{"compound": "CH3C(C)CHC(C)CH3* fragmentation step giving CH3C(C)CH* + CH3CC* on an Ru(0001) slab", "method": "harmonic transition-state theory on RPBE//rev-vdW-DF2", "log10 of the forward rate constant in s⁻¹ at 200 °C": -1.5, "log10 of the forward rate constant in s⁻¹ at 300 °C": 1.1, "log10 of the forward rate constant in s⁻¹ at 400 °C": 2.9, "log₁₀(k_−1/s⁻¹), reverse step, per site with θ = 1 for each reacting adsorbate, T = 300 °C": 2.8}
{"compound": "the reaction HCOOH* → CHOH* + O* on Mo(110) precovered with 5.3 Br per nm²", "system": "1.12 nm² cell", "method": "harmonic transition-state theory on optB88-vdW//rev-vdW-DF2", "remark": "the same calculation in rev-vdW-DF2 missed its lab check on clean surfaces' barriers; the layer rearranges into a higher form than its reference, and a lower one may exist; the barrier may be too high, as the path starts above the reactants' lowest state", "log10 of the forward rate constant in s⁻¹ at 200 °C": 9.7, "log10 of the forward rate constant in s⁻¹ at 300 °C": 10.3, "log10 of the forward rate constant in s⁻¹ at 400 °C": 10.8}